| formula | space group | observed | functional | calculated energy band gap [eV] |
|---|---|---|---|---|
| TiWGe2 | P4mm | - | r2SCAN | 0.0 |
| TaWCu2 | Fm-3m | - | PBEsol | 0.0 |
| Mg3In | P6_3/mmc | Mg3In (AuCu3 type, Pm-3m): band gap 0 eV (a metal, no gap) | PBEsol | 0.0 |
| RbO3F | R3m | - | B3LYP | 4.5 |